According to DFT (PBEsol), CuPt-ordered InSb0.5As0.5 (space group R3m) has a lattice parameter a of 4.462 angstrom, a c-axis length of 21.87 angstrom, a theoretical density of 5.633 g cm⁻³, an average nearest-neighbor distance of 2.686 angstrom and a shortest interatomic distance of 2.636 angstrom.